Computed values

| crystal | symmetry | system | functional | remark | surface formation energy [J/m2] | lab value |
|---|---|---|---|---|---|---|
| rhombohedral ordered Cd$_{0.5}$Zn$_{0.5}$Te | R3m, rhombohedral | (11$\bar{2}$0) surface, 9.0 Å thick | DFT-PBE | - | 0.2 | - |
| cubic La-In compound LaIn$_3$ | Pm$\bar{3}$m, cubic | (111) surface, 13.9 Å thick | vdW-DF-C09 | doubtful: it includes the strain energy of another functional's geometry | 1.0 | - |
| HfZr2TiO8 | Cmmm | (010) surface, 3.4 Å film | DFT-PBE | - | 1.8 | - |
| zinc-blende GaP | F-43m | (110) surface, 3.8 Å film | PET-OMat-S (machine-learned potential) | - | 0.6 | surface energy 1.9 J/m² (zinc-blende, (110) face) |
| SrAg2 | Imma | (110) surface, 8.2 Å film | DFT-PBE | - | 0.7 | - |
| cubic BeOs$_2$Si (beryllium osmium silicide) | Fm$\bar{3}$m, cubic | (110) surface, 8.1 Å thick | DFT-PBEsol | - | 2.7 | - |
| tetragonal lithium tetraselenophosphate | I$\bar{4}$2m, tetragonal | (100) surface, 6.0 Å thick | RPBE+D3 | doubtful: it includes the strain energy of another functional's geometry | 0.5 | - |
| zinc-blende cadmium(II) oxide | - | (110) surface, 9.1 Å thick | r2SCAN+D4 | doubtful: it includes the strain energy of another functional's geometry | 1.0 | CdO (Fm-3m): mean surface energy 0.5 J/m² (rough surface enthalpy from heat of dissolution of powder, heat of solution calorimetry) |